## Sc2CrIr5B2 (P4/mbm)
r2SCAN results
root mean square atomic displacement (Sc, ∥ c, 298 K): 0.059 Å
rms displacement of Sc perpendicular to c at 298 K: 0.072 Å
root mean square atomic displacement (Cr, ∥ c, 298 K): 0.064 Å
rms displacement of Cr perpendicular to c at 298 K: 0.058 Å
root mean square atomic displacement (Ir, ∥ c, 298 K): 0.061 Å
rms displacement of Ir perpendicular to c at 298 K: 0.054 Å

## Cu1 P3 Si2 (Cc)
r2SCAN results
average electronic dielectric constant: 12.69

## Ag2 La2 O2 Se1 Te1 (P4mm), conduction-band electrons
r2SCAN+SOC results
Seebeck coefficient α for a doping density of 1e+18/cm³ at 900 K: -505 μV/K
Seebeck coefficient α for a doping density of 1e+19/cm³ at 900 K: -311 μV/K
Seebeck coefficient α for a doping density of 1e+20/cm³ at 900 K: -145 μV/K
Seebeck coefficient α for a doping density of 1e+21/cm³ at 900 K: -82 μV/K

## Ag2 Ba1 S4 Si1 (I222)
r2SCAN results
ε(0): 11

## K4ZnP2 (R-3m), electrons
HSE06+SOC results
Seebeck coefficient α for a doping density of 1e+18/cm³ at 300 K: -334 μV/K
Seebeck coefficient α for a doping density of 1e+19/cm³ at 300 K: -152 μV/K
Seebeck coefficient α for a doping density of 1e+20/cm³ at 300 K: -41 μV/K

## Bi1 O4 Y1 (P2/c), conduction-band electrons
HSE06+SOC results
Seebeck coefficient α for a doping density of 1e+18/cm³ at 300 K: -382 μV/K
Seebeck coefficient α for a doping density of 1e+19/cm³ at 300 K: -194 μV/K
Seebeck coefficient α for a doping density of 1e+20/cm³ at 300 K: -61 μV/K

## ZnInGaSe3S (P1), holes
r2SCAN+SOC results
(PF/τ)_max (300 K): 12 ×10¹⁰ W/(m K² s)
(PF/τ)_max (600 K): 33 ×10¹⁰ W/(m K² s)
(PF/τ)_max (900 K): 51 ×10¹⁰ W/(m K² s)

## Ag1 Ga1 Se4 Zn2 (Pm)
r2SCAN results
first moment of the normalized phonon density of states: 142 cm^-1
θD (from mean phonon frequency): 273 K
width of the largest phonon bandgap: 9 cm^-1
zero-point energy (ZPE): 26.5 meV atom⁻¹
specific heat at constant volume at 298 K: 0.305 kJ/(kg K)

## scheelite-type zirconium orthosilicate, conduction-band electrons
r2SCAN+SOC results
remark: The electrons are so heavy that they may hop rather than move in bands, which the calculation assumes
(PF/τ)_max (300 K): 16 ×10¹⁰ W/(m K² s)
(PF/τ)_max (600 K): 18 ×10¹⁰ W/(m K² s)
(PF/τ)_max (900 K): 18 ×10¹⁰ W/(m K² s)

## Ag1 Bi1 Ca1 (P63mc), conduction-band electrons
r2SCAN+SOC results
remark: The undoped crystal's own electrons and holes change the coefficient by 10 μV/K or more up to 10²⁰ per cm³ at 300 K, up to 10²⁰ at 600 K and up to 10²¹ at 900 K, and the second set's often at heavier doping and lower temperature too. Those values hang on the overlap, and on giving electrons and holes the same relaxation time. r2SCAN can close a real gap. HSE06 gives these bands no gap
(PF/τ)_max (300 K): 19 ×10¹⁰ W/(m K² s)
(PF/τ)_max (600 K): 59 ×10¹⁰ W/(m K² s)
(PF/τ)_max (900 K): 94 ×10¹⁰ W/(m K² s)

## Cl3 Cu3 H6 O6 Y1 (P-3m1)
r2SCAN results
root mean square atomic displacement (H, ∥ c, 298 K): 0.123 Å
rms displacement of H perpendicular to c at 298 K: 0.180 Å
root mean square atomic displacement (Cl, ∥ c, 298 K): 0.105 Å
rms displacement of Cl perpendicular to c at 298 K: 0.155 Å

## Bi2 F11 Zr1 (Ibam)
r2SCAN results
remark: has imaginary modes; without LO-TO splitting
highest phonon wavenumber at q = 0 (without LO–TO splitting): 574 cm^-1

## Au1 I2 K5 O2 (Pbam), absolute temperature 300 K
r2SCAN+rVV10 results
cubic force at classical thermal amplitudes (% of harmonic): 26
percent of heat-carrying phonon scattering due to four-phonon processes: 10
tunnelling contribution as a percentage of thermal conductivity: 16

## ordered CuSiAs0.5P1.5 (C2), absolute temperature 300 K
r2SCAN results
remark: metallic, and in good metals electrons carry most of the heat; the lattice part leaves out scattering by electrons, so may be too high
grain-interior phonon thermal conductivity parallel to a at 100 nm grain size: 5.8 W m-1 K-1
lattice thermal conductivity along the b axis within a single 100 nm grain: 4.2 W m-1 K-1
single-grain lattice thermal conductivity κl (c axis, 100 nm grain): 5.7 W m-1 K-1

## Cs1 F2 H4 N1 (Pnma)
r2SCAN results
r.m.s. amplitude of vibration of hydrogen parallel to the a axis at 298 K: 0.211 Å
rms displacement of H along the b axis at 298 K: 0.196 Å
root mean square atomic displacement (H, ∥ c, 298 K): 0.215 Å
r.m.s. amplitude of vibration of fluorine parallel to the a axis at 298 K: 0.211 Å
rms displacement of F along the b axis at 298 K: 0.181 Å
root mean square atomic displacement (F, ∥ c, 298 K): 0.187 Å

## ordered BeTe0.6Se0.4 (I-4m2), absolute temperature 300 K
r2SCAN results
median free path ℓ of the phonons that carry heat: 120 nm
median velocity of the phonons responsible for heat conduction: 2.3 km s⁻¹
median heat-carrier lifetime: 51 ps